Task: estimate the r²SCAN + spin-orbit coupling result for holes in monoclinic SrSb2O4 (space group #12).
Answer: Seebeck coefficient (1e+18 cm⁻³ doping, 600 K) 694 μV/K, Seebeck coefficient (1e+19 cm⁻³ doping, 600 K) 496 μV/K, Seebeck coefficient (1e+20 cm⁻³ doping, 600 K) 301 μV/K and Seebeck coefficient (1e+21 cm⁻³ doping, 600 K) 140 μV/K

Task: estimate the HSE06 + spin-orbit coupling result for InSiTe3 (space group C2/m).
Answer: intrinsic electrical conductivity divided by the relaxation time at 600 K 0.00092 ×10¹⁸ per Ω m s and intrinsic electrical conductivity divided by the relaxation time at 900 K 0.034 ×10¹⁸ per Ω m s

Task: estimate the r2SCAN result for monoclinic CsIn5S8 (space group #12).
Answer: isochoric specific heat capacity (298 K) 0.337 J/(g K)

Q: What does r2SCAN give for tetragonal ThAgPO (space group #129) (600 K) (remark: These force constants put the top of the spectrum at 499 cm⁻¹, where frozen waves give 563, so the fit is doubtful)?
A: The median heat-carrier speed in the least thermally conductive direction is 1.5 km/s and the median heat-carrier lifetime in the least thermally conductive direction is 10 ps.

Task: estimate the r²SCAN+U+rVV10 result for triclinic CoAuF6 (space group #2).
Answer: isochoric specific heat capacity (298 K) 0.444 J/(g K)

Q: What does r2SCAN give for dolomite-type BaTi(BO3)2 (space group R-3) (at 300 K)?
A: The median free path of the heat carriers is 2.1 nm, the median group velocity of heat-carrying phonons is 3.1 km/s and the κ-weighted median phonon relaxation time is 0.68 ps.

Q: What does r2SCAN give for tetragonal Ba6Fe8S15 (space group #87)?
A: The per-axis rms displacement of Ba atoms from equilibrium at 298 K is 0.116 angstrom, the per-axis rms displacement of Fe atoms from equilibrium at 298 K is 0.103 angstrom and the per-axis rms displacement of S atoms from equilibrium at 298 K is 0.110 angstrom.

Q: What does r2SCAN give for scheelite hafnium germanate?
A: The CBM shift per unit temperature at 300 K excluding lattice expansion is -0.29 meV/K, the ZPR_c at fixed lattice constants is -275 meV and the CBM renormalization at 300 K without thermal expansion is -315 meV.

Q: What does r2SCAN give for tetragonal aluminum monoxycarbide (space group #122) (600 K)?
A: The frequency ω at which the normalized cumulative κ_L of 100 nm grains reaches 50% is 194 cm-1 and the frequency ω at which the normalized cumulative κ_L of 100 nm grains reaches 90% is 358 cm-1.

Q: What does r2SCAN give for hexagonal scandium monotelluride (space group #194)?
A: The electron-phonon coupling strength is 0.38, the share of the total EPC constant due to the three lowest-frequency phonon branches is 23 %, the T_c is 0.14 K, the anisotropic T_c is 0.26 K, the superconducting transition temperature from the McMillan formula is 0.17 K and the Allen–Dynes T_c is 0.17 K.

Q: What does r²SCAN+rVV10 give for WMo2Te6 (space group P-6m2)?
A: The average volume per atom is 26.6 Å³ per atom.

Task: estimate the HSE06 + spin-orbit coupling result for electrons in tetragonal La2ZnTi2O8 (space group #115).
Answer: Seebeck coefficient (1e+18 cm⁻³ doping, 300 K) -566 μV/K, Seebeck coefficient (1e+19 cm⁻³ doping, 300 K) -368 μV/K, Seebeck coefficient (1e+20 cm⁻³ doping, 300 K) -171 μV/K and Seebeck coefficient (1e+21 cm⁻³ doping, 300 K) -29 μV/K

Task: estimate the r²SCAN+rVV10 result for Ni2PtS6 (space group C2/m) (at 300 K).
Answer: a-axis lattice thermal conductivity of a single 100 nm grain 1.8 W/m·K, κ_L ∥ b (within one 100 nm grain) 38 W/m·K and intragrain lattice thermal conductivity along c for a grain size of 100 nm 14 W/m·K

Q: What does r²SCAN + spin-orbit coupling give for holes in orthorhombic BaLaAuSe2S (space group #63)?
A: The Seebeck coefficient (1e+18 cm⁻³ doping, 900 K) is 680 μV/K, the Seebeck coefficient (1e+19 cm⁻³ doping, 900 K) is 482 μV/K, the Seebeck coefficient (1e+20 cm⁻³ doping, 900 K) is 295 μV/K and the Seebeck coefficient (1e+21 cm⁻³ doping, 900 K) is 149 μV/K.

Q: What does r²SCAN+rVV10 and r²SCAN give for rhombohedral bismuth sulfide (space group #166)?
A: The effective LO phonon energy ħω_LO is 29 meV.

Q: What does r²SCAN + spin-orbit coupling give for holes in rhombohedral K3Ag3As2 (space group #166)?
A: The Seebeck coefficient (1e+18 cm⁻³ doping, 300 K) is 463 μV/K, the Seebeck coefficient (1e+19 cm⁻³ doping, 300 K) is 273 μV/K, the Seebeck coefficient (1e+20 cm⁻³ doping, 300 K) is 133 μV/K and the Seebeck coefficient (1e+21 cm⁻³ doping, 300 K) is 69 μV/K.